First-principles data

TiN(111) bearing a full monolayer of O on the next N sites, one third of them capped with H, vs. amorphous HfO₂ at 6.7 OH/nm², initial uptake of MoO2Cl2 after the inhibitor acetylacetone (enol) (100 Pa; a layer with a one-molecule gap in each cell wherever it stays), precursor partial pressure 10 Pa by transition-state theory on rev-vdW-DF2//r²SCAN+rVV10 (no better than guessing on published processes) (remark: this method missed its lab check on sticking probabilities; first steps on ideal surfaces, not a film's selectivity; one patch of a glass that a learned potential made; the limits are for a further step that takes 1 s or no time; this approach missed its lab check on selectivity; uptake on HfO2 is rough; uptake on oxidised TiN is rough) → lower limit of log10 of the uptake rate on oxidized TiN over that on HfO₂ at 250 °C -1.9, upper limit of lg(R_TiN,ox/R_HfO₂) at T = 250 °C 0.9